wurtzite ZnO in P6$_{3}$mc, hexagonal, vacancy–Cu defect pair (V$_{O}$–Cu$_{Zn}$), charge 0, spin 1/2, about Cs symmetry, nucleus: Zn with 4 O at 1.96 to 2.00 Å, 3.22 Å from the atom with the most spin, mean of 2 alike
functional: DD-PBE0 on HSE06 geometries
remark: this charge is never the stable one; the isotropic part lacks core polarization
isotropic ⁶⁷Zn hyperfine coupling a: -1.66 MHz
axial ⁶⁷Zn hyperfine coupling b (A∥ = a + 2b): -0.27 MHz